Computed values

| Compound | Space group | Case | Theory | Remark | Result | measured |
|---|---|---|---|---|---|---|
| CSi5 | I-4m2 | under 10 GPa | r²SCAN | - | change in volume -7.114 % | - |
| Bi2MgTe4 | R-3m | - | HSE06+D3 | without LO-TO splitting | highest zone-center phonon 219 cm-1 | - |
| F6PbPd | R-3 | - | r²SCAN | - | formation energy -1.92 eV/atom | - |
| CdSm2Y | P4mm | - | PET-OMat-S (machine-learned potential) | - | bulk modulus 40 GPa | - |
| AuGeY2 | Amm2 | - | GGA-PBEsol | - | density of states within about 0.2 eV of the Fermi level 0.518 states/eV per atom; mean Fermi velocity 3.304 10⁵ m/s | - |
| FrPdSe2 | Cmcm | - | r²SCAN | - | density 4.817 g/cm³; mean distance to the nearest neighbour 2.753 Å; lattice constant a 6.541 Å; lattice constant b 14.10 Å; lattice constant c 7.285 Å; mean distance from the Se site to its 2 nearest neighbours 2.430 Å | - |
| Ta2ZrC3 | Immm | - | HSE | - | density of states within about 0.2 eV of the Fermi level 0.240 states/eV per atom | - |
| Al2SnTe | I-42d | - | GGA-PBEsol | - | hole mass (harmonic mean over directions) 0.178 m_e; shear modulus (Hill average) 23.17 GPa; Young's modulus (Hill average) 59.41 GPa; elastic constant C11 65.86 GPa; elastic constant C12 36.35 GPa | - |
| Ga2Mg3O6 | R3m | (0001)-plane biaxial strain: -2.4%, cell clamped out of plane | r²SCANh | - | calculated band gap 4.54 eV | - |
| OP4Pd2S11 | P2 | - | r²SCAN | - | mean electronic relative permittivity 6.879; long-wavelength refractive index (mean over directions) 2.623 | - |
| TeZn | Pnma | - | GGA-PBEsol | doubtful: the cell may not be fully relaxed | density 4.979 g/cm³; mean distance to the nearest neighbour 2.596 Å; lattice constant a 7.919 Å; lattice constant b 4.370 Å; lattice constant c 7.439 Å; mean distance from the Zn site to its 4 nearest neighbours 2.642 Å | TeZn (F-43m): density 5.54 g/cm³ (286 K) |
| HISSr | P63mc | - | GGA-PBEsol | - | shear modulus (Hill average) 7.31 GPa; Young's modulus (Hill average) 19.70 GPa; elastic constant C11 31.86 GPa; elastic constant C12 21.74 GPa; elastic constant C13 16.20 GPa | - |